Computed values

We ran r2SCAN ΔSCF on r2SCAN+rVV10 geometries on a surface Hf atom (bonded to 6 O, and to Cl of the adsorbate; 1.2 Å below the adsorbate-free surface's top heavy atom; one of 2 alike) beside the adsorbed product of the step HfCl3* → HfCl2* + Cl* (earlier: HfCl4 dissociates at its bond to Cl) on clean monoclinic HfO₂(-111) surface (coverage 0.76 per nm²) (remark: its lab check passed, but had no case like this; its calibration, in a metal, may not carry over; the product may have lower forms; less sure for a transition metal in a compound) and found that its Hf 4f7/2 core-electron binding energy (CEBE) from the adsorbate-free substrate's vacuum level on a scale anchored to one measured line is 21.74 eV.